According to r²SCAN, ordered In₀.₂Al₀.₄Ga₀.₄Sb (space group Imm2, orthorhombic) has a photon energy at which the absorption coefficient reaches 10 μm⁻¹ of 1.813 eV, an optical reflectivity at a wavelength of 589 nm of 43.10 %, a refractive index at 589 nm of 4.413, a refractive index at 193 nm of 0.806 and an extinction coefficient at 193 nm of 2.269. At the rev-vdW-DF2 level, ordered SnSe₀.₂₅S₀.₇₅ (space group Cm, monoclinic) shows a photon energy at which the absorption coefficient reaches 10 μm⁻¹ of 1.287 eV, an optical reflectivity at a wavelength of 589 nm of 51.85 %, a refractive index at 589 nm of 4.625, an extinction coefficient at 589 nm of 2.604, a refractive index at 193 nm of 1.019 and an extinction coefficient at 193 nm of 1.941. At the HSE06 level, Lu₂NbVO₈ (space group I4̄m2, tetragonal) shows a photon energy at which the absorption coefficient reaches 10 μm⁻¹ of 5.544 eV, an optical reflectivity at a wavelength of 589 nm of 10.92 %, a refractive index at 589 nm of 1.987, an extinction coefficient at 589 nm of 0.000, a refractive index at 193 nm of 2.352 and an extinction coefficient at 193 nm of 0.398. According to LAK, Sr₄SnPbS₆ (space group C2, monoclinic) has a photon energy at which the absorption coefficient reaches 10 μm⁻¹ of 2.907 eV, an optical reflectivity at a wavelength of 589 nm of 21.49 %, a refractive index at 589 nm of 2.729, an extinction coefficient at 589 nm of 0.000, a refractive index at 193 nm of 1.586 and an extinction coefficient at 193 nm of 1.422.